First-principles data

formula  space group  system  method  computed band gap [eV]
Nb3Se  Pm-3n, cubic  -  revTPSS  0.00
Sc7Rh2Se2  -  (010)-cut slab, thickness ≈ 14 Å, indices referred to the ordered cell, Co substituted for the outermost Rh  HSE06  0.00
Ni6Ge2Si  P-62m  (10-10) surface, 5.6 Å film  HSE06  0.00
Sc2InAlN4  P4/mmm, tetragonal  -  PBEsol  0.78
PtSeO4  Cmcm, orthorhombic  -  HSE06  1.60
NbWMo2  Immm, orthorhombic  -  PBEsol  0.00
Sr4RhPt (001) surface  C2/c, monoclinic  5.6-Å-thick slab  vdW-DF2  0.00
Bi5Sb7  Cm  (010) surface, 6.6 Å film  HSE06  0.43
PtPdTe2Se2  Pc  (010) surface, 13.0 Å film  HSE06  0.00
WSnS4  C2/m, monoclinic  isolated sheet, 1L  LDA  0.00
LiC2HO2  P-1  (010) surface, 14.1 Å film  HSE06@PBE  4.50
Y2NiZnO6 (11-20) surface  R-3, rhombohedral  5.4-Å-thick slab  r2SCAN  0.68